Relaxed structures from a DFT study of Rh(C2H4)2(acac) adsorbed on Rh(211) precovered with 7.3 CO per nm²

They can include metastable forms and reference structures, such as a clean host or a free molecule. Learned potentials proposed many of the starting structures, and made any amorphous part.

A slab (C22H15O15Rh121), relaxed in rev-vdW-DF2 with the first 60 atoms held:
173
Lattice="13.4753 0 0 -2.6951 13.2031 0 0 0 30" pbc="T T F"
Rh 6.738 0 6
Rh -0.27 1.32 6
Rh 6.199 2.641 6
Rh -0.808 3.961 6
Rh 5.66 5.281 6
Rh -1.347 6.601 6
Rh 5.121 7.922 6
Rh -1.887 9.242 6
Rh 4.582 10.562 6
Rh -2.426 11.883 6
Rh 2.156 0.44 6.778
Rh 8.624 1.76 6.778
Rh 1.617 3.081 6.778
Rh 8.085 4.401 6.778
Rh 1.078 5.721 6.778
Rh 7.546 7.042 6.778
Rh 0.539 8.362 6.778
Rh 7.007 9.682 6.778
Rh 0 11.002 6.778
Rh 6.468 12.323 6.778
Rh 11.05 0.88 7.556
Rh 4.043 2.2 7.556
Rh 10.511 3.521 7.556
Rh 3.504 4.841 7.556
Rh 9.972 6.161 7.556
Rh 2.965 7.482 7.556
Rh 9.433 8.802 7.556
Rh 2.426 10.122 7.556
Rh 8.894 11.443 7.556
Rh 1.887 12.763 7.556
Rh 0 0 8.334
Rh 6.468 1.32 8.334
Rh -0.539 2.641 8.334
Rh 5.929 3.961 8.334
Rh -1.078 5.281 8.334
Rh 5.39 6.601 8.334
Rh -1.617 7.922 8.334
Rh 4.851 9.242 8.334
Rh -2.156 10.562 8.334
Rh 4.312 11.883 8.334
Rh 8.894 0.44 9.112
Rh 1.887 1.76 9.112
Rh 8.355 3.081 9.112
Rh 1.347 4.401 9.112
Rh 7.816 5.721 9.112
Rh 0.808 7.042 9.112
Rh 7.277 8.362 9.112
Rh 0.27 9.682 9.112
Rh 6.738 11.002 9.112
Rh -0.269 12.323 9.112
Rh 4.312 0.88 9.89
Rh 10.78 2.2 9.89
Rh 3.773 3.521 9.89
Rh 10.241 4.841 9.89
Rh 3.234 6.161 9.89
Rh 9.702 7.482 9.89
Rh 2.695 8.802 9.89
Rh 9.163 10.122 9.89
Rh 2.156 11.443 9.89
Rh 8.624 12.763 9.89
Rh 6.73 0.002 10.644
Rh 6.194 2.643 10.636
Rh 5.648 5.281 10.63
Rh 5.11 7.919 10.631
Rh 4.567 10.568 10.644
Rh 13.191 1.316 10.658
Rh 12.638 3.949 10.659
Rh 12.107 6.602 10.655
Rh 11.566 9.238 10.659
Rh 11.033 11.878 10.662
Rh 2.136 0.433 11.408
Rh 8.606 1.765 11.411
Rh 1.592 3.071 11.408
Rh 8.061 4.407 11.435
Rh 1.042 5.71 11.395
Rh 7.531 7.029 11.423
Rh 0.526 8.354 11.4
Rh 6.984 9.675 11.404
Rh -0.044 10.995 11.404
Rh 6.447 12.322 11.413
Rh 11.061 0.888 12.218
Rh 4.039 2.194 12.192
Rh 10.497 3.532 12.228
Rh 3.501 4.832 12.174
Rh 9.963 6.183 12.217
Rh 2.979 7.487 12.182
Rh 9.438 8.793 12.197
Rh 2.427 10.122 12.189
Rh 8.893 11.462 12.19
Rh 1.893 12.771 12.194
Rh 6.452 1.352 12.974
Rh 5.923 3.965 12.975
Rh 5.366 6.603 12.953
Rh 4.851 9.221 12.966
Rh 12.895 2.632 13.103
Rh -1.058 5.278 13.064
Rh 11.848 7.913 13.095
Rh -2.149 10.543 13.142
Rh 4.256 11.889 13.078
Rh 10.756 13.176 13.084
Rh 8.295 3.083 13.736
Rh 1.361 4.399 13.735
Rh 0.854 7.012 13.725
Rh 7.223 8.371 13.688
Rh 0.298 9.708 13.73
Rh 6.675 10.977 13.748
Rh -0.242 12.29 13.744
Rh 8.839 0.472 13.755
Rh 1.874 1.736 13.809
Rh 7.741 5.716 13.768
Rh 3.817 3.542 14.535
Rh 10.232 4.865 14.503
Rh 3.274 6.132 14.546
Rh 9.595 7.503 14.543
Rh 2.745 8.815 14.546
Rh 9.064 10.134 14.486
Rh 4.354 0.86 14.559
Rh 10.647 2.183 14.559
Rh 2.154 11.428 14.616
Rh 8.55 12.799 14.607
C -0.47 8.135 14.818
C 5.322 12.058 14.831
C 1.075 0.118 14.876
C 0.521 2.866 14.882
C 12.127 5.179 15.038
C 10.951 10.36 15.128
H 6.16 3.018 15.773
O 7.045 5.756 15.803
H 7.9 1.252 15.917
O 0.802 0.009 16.023
C 3.61 2.122 15.96
O 0.244 2.843 16.033
C 3.996 4.923 15.997
C 2.552 7.357 15.96
O -0.627 8.11 15.996
C 8.347 11.352 15.956
O 5.113 12.003 16.003
C 11.22 0.959 16.067
O -0.79 5.312 16.062
H 5.219 7.657 16.077
C 2.814 10.121 16.06
C 2.176 12.859 16.081
O -2.005 10.429 16.176
C 7.233 6.943 16.271
Rh 8.516 3.829 16.543
O 9.855 5.41 16.517
C 8.55 7.496 16.468
C 6.666 2.824 16.725
C 9.744 6.728 16.716
C 7.665 1.855 16.795
C 6.052 7.697 16.796
H 8.556 8.484 16.937
H 6.296 8.741 17.033
O 3.221 2.071 17.064
O 4.322 4.987 17.121
O 2.166 7.272 17.063
O 8.038 11.118 17.066
O 11.377 1.061 17.223
O 3.08 10.133 17.197
O 2.37 12.926 17.23
H 6.128 3.166 17.612
H 11.705 6.808 17.612
H 10.83 8.371 17.624
H 7.943 1.398 17.747
H 5.696 7.191 17.711
C 10.726 7.283 17.708
H 10.563 3.833 18.201
C 9.58 3.37 18.327
H 9.604 2.307 18.561
C 8.454 4.158 18.65
H 10.329 7.053 18.714
H 8.556 5.232 18.831
H 7.579 3.7 19.117

A slab (C22H15O15Rh121), relaxed in rev-vdW-DF2 with the first 60 atoms held:
173
Lattice="13.4753 0 0 -2.6951 13.2031 0 0 0 30" pbc="T T F"
Rh 6.738 0 6
Rh -0.27 1.32 6
Rh 6.199 2.641 6
Rh -0.808 3.961 6
Rh 5.66 5.281 6
Rh -1.347 6.601 6
Rh 5.121 7.922 6
Rh -1.887 9.242 6
Rh 4.582 10.562 6
Rh -2.426 11.883 6
Rh 2.156 0.44 6.778
Rh 8.624 1.76 6.778
Rh 1.617 3.081 6.778
Rh 8.085 4.401 6.778
Rh 1.078 5.721 6.778
Rh 7.546 7.042 6.778
Rh 0.539 8.362 6.778
Rh 7.007 9.682 6.778
Rh 0 11.002 6.778
Rh 6.468 12.323 6.778
Rh 11.05 0.88 7.556
Rh 4.043 2.2 7.556
Rh 10.511 3.521 7.556
Rh 3.504 4.841 7.556
Rh 9.972 6.161 7.556
Rh 2.965 7.482 7.556
Rh 9.433 8.802 7.556
Rh 2.426 10.122 7.556
Rh 8.894 11.443 7.556
Rh 1.887 12.763 7.556
Rh 0 0 8.334
Rh 6.468 1.32 8.334
Rh -0.539 2.641 8.334
Rh 5.929 3.961 8.334
Rh -1.078 5.281 8.334
Rh 5.39 6.601 8.334
Rh -1.617 7.922 8.334
Rh 4.851 9.242 8.334
Rh -2.156 10.562 8.334
Rh 4.312 11.883 8.334
Rh 8.894 0.44 9.112
Rh 1.887 1.76 9.112
Rh 8.355 3.081 9.112
Rh 1.347 4.401 9.112
Rh 7.816 5.721 9.112
Rh 0.808 7.042 9.112
Rh 7.277 8.362 9.112
Rh 0.27 9.682 9.112
Rh 6.738 11.002 9.112
Rh -0.269 12.323 9.112
Rh 4.312 0.88 9.89
Rh 10.78 2.2 9.89
Rh 3.773 3.521 9.89
Rh 10.241 4.841 9.89
Rh 3.234 6.161 9.89
Rh 9.702 7.482 9.89
Rh 2.695 8.802 9.89
Rh 9.163 10.122 9.89
Rh 2.156 11.443 9.89
Rh 8.624 12.763 9.89
Rh 13.189 1.325 10.649
Rh 6.188 2.642 10.636
Rh 5.649 5.279 10.646
Rh 5.109 7.919 10.649
Rh 11.585 9.234 10.647
Rh 4.03 13.201 10.632
Rh 12.653 3.965 10.657
Rh 12.116 6.592 10.655
Rh 4.565 10.555 10.653
Rh 11.042 11.878 10.651
Rh 2.144 0.431 11.418
Rh 8.601 1.761 11.419
Rh 1.592 3.086 11.427
Rh 8.068 4.376 11.431
Rh 1.06 5.717 11.441
Rh 7.531 7.04 11.421
Rh 0.53 8.352 11.415
Rh 6.988 9.669 11.416
Rh -0.037 11.004 11.432
Rh 6.439 12.319 11.389
Rh 11.054 0.875 12.227
Rh 4.024 2.203 12.183
Rh 10.506 3.525 12.226
Rh 3.491 4.84 12.203
Rh 9.977 6.121 12.204
Rh 2.961 7.475 12.211
Rh 9.437 8.811 12.168
Rh 2.428 10.118 12.201
Rh 8.903 11.444 12.169
Rh 1.891 12.767 12.185
Rh 6.47 1.319 12.976
Rh 12.903 2.66 12.967
Rh 5.933 3.953 12.99
Rh 12.36 5.276 13.013
Rh 5.392 6.575 12.984
Rh 11.853 7.905 12.964
Rh 4.287 11.922 12.97
Rh 13.451 0 13.052
Rh 4.814 9.25 13.095
Rh -2.129 10.532 13.145
Rh 8.858 0.433 13.717
Rh 7.776 5.706 13.677
Rh 0.267 9.639 13.745
Rh 6.706 11.064 13.709
Rh 1.841 1.782 13.821
Rh 8.331 3.062 13.757
Rh -0.276 12.33 13.763
Rh 1.281 4.388 13.918
Rh 0.748 7.017 13.911
Rh 7.196 8.33 13.869
Rh 9.668 7.462 14.432
Rh 4.373 0.903 14.519
Rh 10.797 2.218 14.453
Rh 9.11 10.118 14.466
Rh 8.535 12.774 14.471
Rh 3.895 3.525 14.572
Rh 3.36 6.178 14.592
Rh 2.735 8.812 14.608
Rh 2.16 11.432 14.559
Rh 10.245 4.87 14.736
C 0.968 0.179 14.856
C 5.845 9.571 14.853
C 10.981 10.333 15.126
C 1.37 2.954 15.367
C 0.725 5.655 15.386
C 0.377 8.436 15.355
C 8.42 8.456 15.653
H 6.536 4.729 15.8
C 10.794 6.589 15.763
C 4.75 2.265 15.923
O 8.148 2.67 15.918
C 1.393 12.69 15.939
O 0.6 0.043 15.979
C 3.586 7.583 16.011
O 5.622 9.752 16.011
H 6.849 0.057 16.131
C 3.797 4.87 16.074
C 2.753 10.277 16.07
O -1.987 10.365 16.182
H 8.963 12.33 16.279
Rh 9.336 0.965 16.445
C 8.447 3.884 16.351
O 11.098 2.337 16.522
O 1.164 2.841 16.518
O 0.513 5.623 16.539
O 0.157 8.505 16.505
C 7.274 4.783 16.617
H 7.317 11.441 16.579
C 7.881 12.373 16.651
H 7.576 5.824 16.788
O 11.367 6.835 16.758
O 8.134 8.49 16.803
C 9.722 4.289 16.853
C 4.902 13.057 16.903
O 5.198 2.316 17.006
C 10.91 3.519 17.042
O 0.969 12.656 17.032
O 3.979 7.674 17.106
H 5.121 11.998 17.057
O 3.838 4.853 17.244
O 2.932 10.334 17.222
H 6.754 4.412 17.52
H 9.684 5.197 17.457
H -0.561 3.555 17.799
C 7.796 0.789 17.945
H 7.229 1.719 17.944
C 7.779 13.106 17.859
C 11.926 3.961 18.038
H 11.971 5.051 18.127
H 11.288 0.567 18.162
H 7.188 12.681 18.672
H 8.163 0.473 18.921
H 11.614 3.551 19.017

A slab (C22H15O15Rh121), relaxed in rev-vdW-DF2 with the first 60 atoms held:
173
Lattice="13.4753 0 0 -2.6951 13.2031 0 0 0 30" pbc="T T F"
Rh 6.738 0 6
Rh -0.27 1.32 6
Rh 6.199 2.641 6
Rh -0.808 3.961 6
Rh 5.66 5.281 6
Rh -1.347 6.601 6
Rh 5.121 7.922 6
Rh -1.887 9.242 6
Rh 4.582 10.562 6
Rh -2.426 11.883 6
Rh 2.156 0.44 6.778
Rh 8.624 1.76 6.778
Rh 1.617 3.081 6.778
Rh 8.085 4.401 6.778
Rh 1.078 5.721 6.778
Rh 7.546 7.042 6.778
Rh 0.539 8.362 6.778
Rh 7.007 9.682 6.778
Rh 0 11.002 6.778
Rh 6.468 12.323 6.778
Rh 11.05 0.88 7.556
Rh 4.043 2.2 7.556
Rh 10.511 3.521 7.556
Rh 3.504 4.841 7.556
Rh 9.972 6.161 7.556
Rh 2.965 7.482 7.556
Rh 9.433 8.802 7.556
Rh 2.426 10.122 7.556
Rh 8.894 11.443 7.556
Rh 1.887 12.763 7.556
Rh 0 0 8.334
Rh 6.468 1.32 8.334
Rh -0.539 2.641 8.334
Rh 5.929 3.961 8.334
Rh -1.078 5.281 8.334
Rh 5.39 6.601 8.334
Rh -1.617 7.922 8.334
Rh 4.851 9.242 8.334
Rh -2.156 10.562 8.334
Rh 4.312 11.883 8.334
Rh 8.894 0.44 9.112
Rh 1.887 1.76 9.112
Rh 8.355 3.081 9.112
Rh 1.347 4.401 9.112
Rh 7.816 5.721 9.112
Rh 0.808 7.042 9.112
Rh 7.277 8.362 9.112
Rh 0.27 9.682 9.112
Rh 6.738 11.002 9.112
Rh -0.269 12.323 9.112
Rh 4.312 0.88 9.89
Rh 10.78 2.2 9.89
Rh 3.773 3.521 9.89
Rh 10.241 4.841 9.89
Rh 3.234 6.161 9.89
Rh 9.702 7.482 9.89
Rh 2.695 8.802 9.89
Rh 9.163 10.122 9.89
Rh 2.156 11.443 9.89
Rh 8.624 12.763 9.89
Rh 6.72 0 10.635
Rh 13.19 1.317 10.637
Rh 6.188 2.646 10.636
Rh 12.658 3.961 10.64
Rh 11.043 11.88 10.639
Rh 5.645 5.278 10.651
Rh 12.111 6.598 10.659
Rh 5.103 7.916 10.653
Rh 11.574 9.234 10.656
Rh 4.558 10.556 10.654
Rh 2.146 0.432 11.413
Rh 8.594 1.757 11.416
Rh 1.596 3.073 11.404
Rh 8.064 4.378 11.428
Rh 1.07 5.721 11.416
Rh 7.513 7.043 11.434
Rh 0.506 8.347 11.429
Rh 6.993 9.675 11.412
Rh -0.031 11.001 11.422
Rh 6.433 12.321 11.386
Rh 11.048 0.867 12.218
Rh 4.038 2.204 12.19
Rh 10.515 3.51 12.2
Rh 3.499 4.837 12.206
Rh 9.971 6.127 12.2
Rh 2.961 7.482 12.208
Rh 9.435 8.803 12.177
Rh 2.424 10.128 12.199
Rh 8.908 11.451 12.161
Rh 1.886 12.769 12.194
Rh 12.905 2.619 12.931
Rh 6.479 1.325 12.983
Rh 5.928 3.949 12.99
Rh 4.284 11.928 12.973
Rh 12.364 5.253 13.069
Rh 5.41 6.606 13.118
Rh -1.599 7.918 13.134
Rh 4.812 9.272 13.079
Rh -2.113 10.561 13.106
Rh 10.762 13.2 13.059
Rh 8.856 0.438 13.721
Rh 7.802 5.7 13.674
Rh 0.287 9.688 13.699
Rh 6.714 11.087 13.714
Rh 1.853 1.763 13.817
Rh 8.34 3.042 13.76
Rh 1.306 4.335 13.809
Rh 0.791 7.006 13.782
Rh -0.274 12.339 13.771
Rh 7.219 8.4 13.868
Rh 10.848 2.219 14.44
Rh 4.398 0.903 14.535
Rh 10.126 4.816 14.544
Rh 9.642 7.447 14.48
Rh 9.157 10.162 14.472
Rh 8.54 12.794 14.474
Rh 3.856 3.51 14.587
Rh 3.226 6.141 14.614
Rh 2.607 8.816 14.589
Rh 2.144 11.427 14.59
C 5.77 9.695 14.84
C 0.981 0.232 14.875
C -0.092 5.392 14.861
C 5.109 6.738 15.08
C 11.511 7.732 15.125
C 11.011 10.517 15.1
C 1.377 2.987 15.333
C 8.38 8.58 15.617
C 4.851 2.321 15.885
O 8.398 2.796 15.936
H 6.782 4.767 15.944
C 2.208 7.378 15.938
O 0.611 0.122 16
O -0.417 5.355 16.004
O 5.504 9.792 15.998
C 1.517 12.73 16
C 3.557 4.786 16.121
O 5.618 6.968 16.114
C 2.64 10.177 16.096
O -1.915 10.597 16.134
O -1.45 7.825 16.174
H 6.951 0.231 16.255
C 8.773 4.045 16.279
H 8.995 12.252 16.254
Rh 9.479 1.035 16.459
O 11.36 2.452 16.48
O 1.114 2.928 16.475
H 7.314 11.479 16.625
C 10.077 4.45 16.735
C 7.602 4.9 16.665
C 7.932 12.379 16.657
H 7.86 5.96 16.764
O 8.154 8.583 16.784
O 5.382 2.412 16.927
C 7.707 0.022 17.019
O 1.746 7.269 17.008
C 11.159 3.57 17.08
O 1.154 12.725 17.115
H 5.192 12.162 17.2
O 3.552 4.789 17.288
H 10.084 5.406 17.266
O 2.818 10.2 17.251
H 7.217 4.54 17.637
C 7.917 13.153 17.845
C 7.979 0.985 18.015
H 7.451 1.938 17.991
H 11.475 0.576 18.092
H -0.468 3.416 18.15
C 12.023 3.882 18.255
H 12.126 4.964 18.397
H 7.342 12.785 18.696
H 8.368 0.691 18.989
H 11.527 3.468 19.153

A slab (C22H15O15Rh121), relaxed in rev-vdW-DF2 with the first 60 atoms held:
173
Lattice="13.4753 0 0 -2.6951 13.2031 0 0 0 30" pbc="T T F"
Rh 6.738 0 6
Rh -0.27 1.32 6
Rh 6.199 2.641 6
Rh -0.808 3.961 6
Rh 5.66 5.281 6
Rh -1.347 6.601 6
Rh 5.121 7.922 6
Rh -1.887 9.242 6
Rh 4.582 10.562 6
Rh -2.426 11.883 6
Rh 2.156 0.44 6.778
Rh 8.624 1.76 6.778
Rh 1.617 3.081 6.778
Rh 8.085 4.401 6.778
Rh 1.078 5.721 6.778
Rh 7.546 7.042 6.778
Rh 0.539 8.362 6.778
Rh 7.007 9.682 6.778
Rh 0 11.002 6.778
Rh 6.468 12.323 6.778
Rh 11.05 0.88 7.556
Rh 4.043 2.2 7.556
Rh 10.511 3.521 7.556
Rh 3.504 4.841 7.556
Rh 9.972 6.161 7.556
Rh 2.965 7.482 7.556
Rh 9.433 8.802 7.556
Rh 2.426 10.122 7.556
Rh 8.894 11.443 7.556
Rh 1.887 12.763 7.556
Rh 0 0 8.334
Rh 6.468 1.32 8.334
Rh -0.539 2.641 8.334
Rh 5.929 3.961 8.334
Rh -1.078 5.281 8.334
Rh 5.39 6.601 8.334
Rh -1.617 7.922 8.334
Rh 4.851 9.242 8.334
Rh -2.156 10.562 8.334
Rh 4.312 11.883 8.334
Rh 8.894 0.44 9.112
Rh 1.887 1.76 9.112
Rh 8.355 3.081 9.112
Rh 1.347 4.401 9.112
Rh 7.816 5.721 9.112
Rh 0.808 7.042 9.112
Rh 7.277 8.362 9.112
Rh 0.27 9.682 9.112
Rh 6.738 11.002 9.112
Rh -0.269 12.323 9.112
Rh 4.312 0.88 9.89
Rh 10.78 2.2 9.89
Rh 3.773 3.521 9.89
Rh 10.241 4.841 9.89
Rh 3.234 6.161 9.89
Rh 9.702 7.482 9.89
Rh 2.695 8.802 9.89
Rh 9.163 10.122 9.89
Rh 2.156 11.443 9.89
Rh 8.624 12.763 9.89
Rh 13.185 1.319 10.643
Rh 6.184 2.647 10.648
Rh 12.657 3.963 10.64
Rh 5.656 5.284 10.65
Rh 12.121 6.606 10.641
Rh 11.58 9.241 10.644
Rh 4.569 10.55 10.648
Rh 11.038 11.882 10.649
Rh 4.03 13.199 10.633
Rh 5.105 7.918 10.657
Rh 2.132 0.438 11.402
Rh 8.604 1.764 11.397
Rh 1.595 3.078 11.423
Rh 8.068 4.404 11.421
Rh 1.057 5.71 11.425
Rh 7.515 7.043 11.426
Rh 0.519 8.367 11.426
Rh 6.995 9.679 11.421
Rh -0.014 10.997 11.422
Rh 6.448 12.313 11.407
Rh 11.047 0.883 12.183
Rh 4.056 2.181 12.203
Rh 10.512 3.533 12.2
Rh 3.491 4.828 12.197
Rh 9.957 6.17 12.187
Rh 2.955 7.47 12.183
Rh 9.426 8.81 12.214
Rh 2.427 10.134 12.232
Rh 8.903 11.435 12.205
Rh 1.895 12.751 12.21
Rh 13.468 0.024 12.981
Rh 6.478 1.296 12.974
Rh 12.919 2.633 12.979
Rh 12.388 5.295 12.975
Rh 5.338 6.594 12.966
Rh 11.856 7.923 12.986
Rh 4.314 11.899 12.977
Rh 5.893 3.948 13.085
Rh 4.799 9.246 13.078
Rh 11.289 10.578 13.091
Rh 8.87 0.449 13.686
Rh 1.88 1.751 13.707
Rh 8.332 3.065 13.743
Rh 0.751 7.031 13.681
Rh 7.774 5.744 13.847
Rh 6.697 11.019 13.758
Rh -0.275 12.393 13.754
Rh 1.237 4.376 13.874
Rh 7.204 8.344 13.864
Rh 0.221 9.684 13.858
Rh 4.387 0.88 14.517
Rh 3.694 3.514 14.469
Rh 10.308 4.869 14.542
Rh 2.63 8.705 14.544
Rh 8.604 12.791 14.543
Rh 10.777 2.191 14.559
Rh 3.229 6.124 14.597
Rh 9.793 7.504 14.567
Rh 9.136 10.12 14.596
Rh 2.209 11.471 14.552
C 6.952 4.135 14.871
C 5.775 9.527 14.877
C -1.225 10.913 14.857
C 7.198 6.985 15.357
C 0.572 4.225 15.583
C 1.381 9.848 15.628
C 10.998 6.345 15.735
H 7.659 0.301 15.833
C 11.714 1.012 15.913
C 10.313 3.503 16.026
O 6.665 3.978 16.018
C 3.754 4.807 16.007
O 5.426 9.595 16.012
O -1.542 10.99 16.001
C 8.478 11.412 16.011
C 2.82 7.411 16.085
C 9.724 8.875 16.076
H 1.467 1.315 16.278
C 5.587 0.279 16.406
H 7.015 1.91 16.352
O 2.845 12.131 16.441
C 6.973 0.832 16.523
O 6.903 6.919 16.488
O 11.74 6.482 16.629
C 4.423 1.075 16.674
O 0.193 4.13 16.668
O 1.002 9.882 16.765
H 4.599 2.141 16.865
O 12.233 1.109 16.959
O 8.114 11.383 17.125
O 10.072 3.478 17.172
O 3.916 4.668 17.162
O 2.663 7.388 17.246
O 9.886 8.875 17.232
C 3.191 0.549 17.274
C 1.961 1.397 17.266
H 2.214 2.456 17.416
H 7.335 0.632 17.548
H 3.792 9.435 17.856
O 0.432 12.64 17.855
H 1.249 1.053 18.024
H 4.729 11.696 18.127
Rh 2.092 11.45 18.315
C 3.585 9.993 18.767
C 4.121 11.274 18.931
H -0.147 10.718 19.426
H 3.303 9.387 19.631
C 0.872 10.588 19.801
H 4.281 11.707 19.92
H 1.16 9.56 20.024
C 1.574 11.675 20.351
H 1.09 12.649 20.46
H 2.414 11.498 21.026

A slab (C22H15O15Rh121, net moment 0.6 μB), relaxed in rev-vdW-DF2 with the first 60 atoms held:
173
Lattice="13.4753 0 0 -2.6951 13.2031 0 0 0 30" pbc="T T F"
Rh 6.738 0 6
Rh -0.27 1.32 6
Rh 6.199 2.641 6
Rh -0.808 3.961 6
Rh 5.66 5.281 6
Rh -1.347 6.601 6
Rh 5.121 7.922 6
Rh -1.887 9.242 6
Rh 4.582 10.562 6
Rh -2.426 11.883 6
Rh 2.156 0.44 6.778
Rh 8.624 1.76 6.778
Rh 1.617 3.081 6.778
Rh 8.085 4.401 6.778
Rh 1.078 5.721 6.778
Rh 7.546 7.042 6.778
Rh 0.539 8.362 6.778
Rh 7.007 9.682 6.778
Rh 0 11.002 6.778
Rh 6.468 12.323 6.778
Rh 11.05 0.88 7.556
Rh 4.043 2.2 7.556
Rh 10.511 3.521 7.556
Rh 3.504 4.841 7.556
Rh 9.972 6.161 7.556
Rh 2.965 7.482 7.556
Rh 9.433 8.802 7.556
Rh 2.426 10.122 7.556
Rh 8.894 11.443 7.556
Rh 1.887 12.763 7.556
Rh 0 0 8.334
Rh 6.468 1.32 8.334
Rh -0.539 2.641 8.334
Rh 5.929 3.961 8.334
Rh -1.078 5.281 8.334
Rh 5.39 6.601 8.334
Rh -1.617 7.922 8.334
Rh 4.851 9.242 8.334
Rh -2.156 10.562 8.334
Rh 4.312 11.883 8.334
Rh 8.894 0.44 9.112
Rh 1.887 1.76 9.112
Rh 8.355 3.081 9.112
Rh 1.347 4.401 9.112
Rh 7.816 5.721 9.112
Rh 0.808 7.042 9.112
Rh 7.277 8.362 9.112
Rh 0.27 9.682 9.112
Rh 6.738 11.002 9.112
Rh -0.269 12.323 9.112
Rh 4.312 0.88 9.89
Rh 10.78 2.2 9.89
Rh 3.773 3.521 9.89
Rh 10.241 4.841 9.89
Rh 3.234 6.161 9.89
Rh 9.702 7.482 9.89
Rh 2.695 8.802 9.89
Rh 9.163 10.122 9.89
Rh 2.156 11.443 9.89
Rh 8.624 12.763 9.89
Rh 13.192 1.315 10.65
Rh 6.184 2.638 10.648
Rh 12.654 3.958 10.634
Rh 5.637 5.277 10.639
Rh 5.107 7.919 10.638
Rh 4.567 10.562 10.635
Rh 4.025 13.202 10.649
Rh 12.107 6.599 10.653
Rh 11.57 9.238 10.656
Rh 11.03 11.88 10.658
Rh 2.138 0.433 11.419
Rh 8.603 1.756 11.423
Rh 1.592 3.071 11.409
Rh 8.062 4.395 11.406
Rh 1.055 5.719 11.402
Rh 7.526 7.033 11.408
Rh 0.519 8.359 11.421
Rh 6.987 9.683 11.414
Rh -0.031 10.995 11.406
Rh 6.444 12.321 11.409
Rh 11.052 0.884 12.206
Rh 4.047 2.193 12.206
Rh 10.516 3.519 12.183
Rh 3.5 4.84 12.175
Rh 9.977 6.165 12.209
Rh 2.972 7.488 12.201
Rh 9.433 8.798 12.201
Rh 2.422 10.126 12.182
Rh 8.897 11.449 12.205
Rh 1.887 12.773 12.209
Rh -0.54 2.661 12.986
Rh 5.922 3.981 12.978
Rh -1.072 5.259 12.977
Rh 5.388 6.611 12.991
Rh 4.861 9.237 12.993
Rh 11.305 10.557 12.979
Rh 4.304 11.864 12.974
Rh 6.433 1.327 13.104
Rh 11.819 7.911 13.102
Rh 10.733 13.192 13.083
Rh 1.335 4.401 13.694
Rh 7.766 5.71 13.7
Rh 7.229 8.339 13.689
Rh 6.675 10.999 13.709
Rh 8.853 0.419 13.762
Rh 1.844 1.78 13.768
Rh 8.34 3.114 13.76
Rh 0.799 7 13.755
Rh 0.254 9.699 13.767
Rh -0.295 12.286 13.762
Rh 3.778 3.543 14.534
Rh 10.249 4.84 14.534
Rh 2.745 8.827 14.539
Rh 9.093 10.084 14.548
Rh 4.273 0.866 14.596
Rh 10.843 2.228 14.559
Rh 3.253 6.149 14.55
Rh 9.602 7.476 14.597
Rh 2.195 11.446 14.564
Rh 8.525 12.768 14.576
C 1 0.207 14.838
C -0.57 8.087 14.848
C 7.504 1.555 14.862
C 3.401 10.295 15.748
C 11.445 3.745 15.757
C 4.352 5.013 15.819
C 8.119 11.269 15.881
O 0.742 0.148 16
O 7.255 1.518 16.024
C 3.806 2.208 16.037
C 9.689 6.058 16.045
C 2.806 7.455 16.021
O -0.811 7.995 16.01
C 11.142 0.914 16.08
C 9.686 8.903 16.061
C 2.026 12.771 16.078
O 12.159 3.926 16.666
O 4.13 10.439 16.653
O 5.007 5.134 16.779
O 7.595 11.142 16.923
H -0.728 11.425 17.098
O 11.189 0.945 17.247
O 3.576 2.234 17.186
O 9.464 5.95 17.188
O 2.6 7.43 17.176
O 9.928 8.978 17.201
H 0.439 9.987 17.224
O 2.117 12.763 17.248
C -0.316 10.613 17.704
H 0.815 2.039 17.902
H 2.132 9.562 18.578
C -1.014 10.155 18.822
C 0.715 1.879 18.986
O -0.896 13.002 19.04
H -0.241 1.36 19.14
H -1.979 10.596 19.08
H -0.825 9.157 19.221
C 2.183 10.273 19.405
H 3.049 10.939 19.404
Rh 0.472 11.575 19.444
C 1.85 1.016 19.455
H 0.7 2.853 19.489
C 2.866 1.562 20.254
H 2.787 2.622 20.487
C 1.462 10.046 20.578
O 1.569 12.845 20.573
C 3.995 0.892 20.736
H 0.835 9.159 20.683
H 5.965 1.682 20.92
C 5.038 1.645 21.514
H 1.757 10.537 21.508
H 4.724 2.669 21.743
H 5.27 1.109 22.444
